When a substitutional Co impurity at the Cu site (12-fold site) in Al6Cu7 [No. 166] (1 in 28) is calculated with GGA-PBEsol, the density of states within about 0.4 eV of the Fermi level is 0.319 states/eV per atom. We ran DFT-LDA on a neutral Cu vacancy (site 2 of 3) in La4Cu3Bi8 [P-4m2] (30-atom cell) and found that its density of states within about 0.4 eV of the Fermi level is 0.429 states/eV per atom.